r²SCAN + SOC run on Ca2Bi2O7 (Imma) finished: r2SCAN band gap with spin-orbit coupling = 1.04 eV
r²SCAN + SOC run on monoclinic Na3 Sc1 Te6 Y2 (C2/m) finished: r2SCAN band gap with spin-orbit coupling = 1.01 eV
r²SCAN + SOC run on triclinic B2 H6 Mg1 (P1) finished: r2SCAN band gap with spin-orbit coupling = 6.07 eV
r²SCAN + SOC run on orthorhombic Cu1 Li3 S2 (Ibam) finished: r2SCAN band gap with spin-orbit coupling = 2.22 eV
r²SCAN + SOC run on tetragonal Ag2 Cd1 Se4 Si1 (I-42m) finished: r2SCAN band gap with spin-orbit coupling = 0.82 eV
r²SCAN + SOC run on monoclinic B1 Bi1 O4 Sr1 (P2_1/c) finished: r2SCAN band gap with spin-orbit coupling = 3.55 eV
r²SCAN + SOC run on monoclinic Cs2 O4 Pa1 Rb1 (P2/m) finished: r2SCAN band gap with spin-orbit coupling = 2.39 eV
r²SCAN + SOC run on hexagonal Cs1 S4 Tl1 Y2 (P-6m2) finished: r2SCAN band gap with spin-orbit coupling = 2.04 eV
r²SCAN + SOC run on tetragonal La1 S4 Ta1 (I4_1/amd) finished: r2SCAN band gap with spin-orbit coupling = 1.97 eV
r²SCAN + SOC run on clinobarylite (BaBe2Si2O7) finished: r2SCAN band gap with spin-orbit coupling = 6.62 eV
r²SCAN + SOC run on orthorhombic Sc2 Te3 (Fdd2) finished: r2SCAN band gap with spin-orbit coupling = 0.38 eV
r²SCAN + SOC run on rhombohedral Cs6 O6 U1 (R-3) finished: r2SCAN band gap with spin-orbit coupling = 2.29 eV
r²SCAN + SOC run on orthorhombic Ba2 F5 O8 Si2 Y3 (Pba2) finished: r2SCAN band gap with spin-orbit coupling = 5.63 eV
r²SCAN + SOC run on rhombohedral Ag1 Bi2 K5 (R-3m) finished: r2SCAN band gap with spin-orbit coupling = 0.34 eV
r²SCAN + SOC run on monoclinic Ba1 O8 S2 Te1 (C2/m) finished: r2SCAN band gap with spin-orbit coupling = 2.61 eV
r²SCAN + SOC run on rhombohedral Ca1 I1 P1 Sr1 (R3m) finished: r2SCAN band gap with spin-orbit coupling = 1.87 eV